Calculated properties

| compound | symmetry | functional | ΔH_mix relative to Ni₃Pb₂S₂ (R3̄m) and Ni₃Sn₂S₂ (R3̄m) [meV/atom] |
|---|---|---|---|
| Ni₃SnPbS₂ | R3̄m, #166 | RPBE | 2.164 |